DFT results

Within rev-vdW-DF2, AlMe2(OiPr) adsorbed on bare cubic TaN(100), distorted (adsorbed as the whole molecule, 0.65 per square nanometre) (remark: the thin slab distorts; the surface is metastable, as it has a lower form) is found to have a closest bonding distance of adsorbate O to surface Ta of 2.15 Å.